Computed values

Q: What does hybrid DFT (HSE06) give for a neutral H interstitial in BaRuSbO6 [P312] (27-atom cell, from the pure elements) (remark: doubtful: it includes the strain energy of another functional's geometry)?
A: The E_form is -0.8 eV.

Q: What does DFT-PBEsol give for ordered Hf₀.₂₅Zr₀.₂₅Ti₀.₅N [No. 166]?
A: The ΔEf is -1.9 eV per atom.

Q: What does BEEF-vdW give for the (110) surface of VCr2Mn3 [P4/mmm] (9.9 Å film)?
A: The calculated electronic band gap is 0.0 eV.

Q: What does rev-vdW-DF2 give for W substituting for Hf in HfZrV4 [F-43m] (1 in 4)?
A: The density of states N(E) averaged over approximately EF ± 0.4 eV is 1.681 states/eV per atom.

Task: estimate the DFT-PBEsol result for the (001) Ti₂TaW₂Mo₄ surface [No. 12] (film 20.1 angstroms in thickness).
Answer: density of states N(E) averaged over approximately EF ± 0.2 eV 0.811 states/eV per atom

Task: estimate the DFT-PBEsol result for SrPd₁₂ [No. 71] (remark: doubtful: it relaxed to a cell whose proportions differ from the given one's by over 8%).
Answer: density of states N(E) averaged over approximately EF ± 0.4 eV 1.355 states/eV per atom

Q: What does B1WC give for cubic CdS [No. 216]?
A: The calculated largest Eg near the Fermi energy is 1.981 eV and the calculated energy of the lowest unoccupied state relative to the highest occupied state is 1.981 eV.
In the lab, CdS (F-43m) shows a band gap of 2.4 eV (zincblende, 300 K, direct).

Q: What does GAM give for the (100) ZrIrP surface [No. 62] (film 9.7 angstroms in thickness)?
A: The density of states N(E) averaged over approximately EF ± 0.2 eV is 0.456 states/eV per atom.

Task: estimate the DFT (r2SCAN) result for Mg₂NiO₄ [No. 65].
Answer: a-axis lattice constant 5.901 Å, b-axis lattice constant 8.222 Å, c-axis lattice parameter 2.871 Å, ρ_calc 4.085 g/cc, mean nearest-neighbour (NN) spacing 1.937 Å and mean nearest-neighbour (NN) distance of oxygen for a coordination number of 4 2.000 Å

Q: What does hybrid DFT (HSE06) give for Ba₂LaAg₆ [No. 191]?
A: The density of states N(E) averaged over approximately EF ± 0.2 eV is 0.517 states/eV per atom.

Q: What does HSE12s give for the (100) surface of AlBN2 [P-4m2] (4.2 Å film)?
A: The valence band maximum below the vacuum level is 6.2 eV.

Task: estimate the HSEsol result for a sheet of AuPS2 [Pm] (1 layer).
Answer: calculated electronic band gap 1.6 eV

Task: estimate the hybrid DFT (HSE06) result for the (110) ScAuAg surface [No. 123] (film 5.0 angstroms in thickness).
Answer: work function φ 3.8 eV

Q: What does hybrid DFT (HSE06) give for the Ta_Mo defect in HfMoSi [No. 157] (1/9 substitution)?
A: The substitutional energy is -0.1 eV.

Task: estimate the HISS result for Ta₄Nb₅Rh [No. 123].
Answer: calculated electronic band gap 0.0 eV

Q: What does DFT (r2SCAN) give for Cr2Co5Ni [I4/mmm] (remark: doubtful)?
A: The maximum phonon frequency at Γ (simulation cell) is 329.7 cm⁻¹.